Formula, System, Method, Remark, a-axis length [Å]
"Mg-Zr codoped zincblende GaN with 12.5% and 12.5% of the cations replaced, respectively", "no applied stress, one SQS realization with cell contents Ga36Mg6Zr6N48", DFT (LDA), not checked against measurements, 4.541
rock-salt GaN co-doped with 4.17 at.% Mg and 2.08 at.% Nb (cation basis), "no applied stress, one SQS realization with cell contents Ga45Mg2NbN48", DFT (LDA), not checked against measurements, 4.194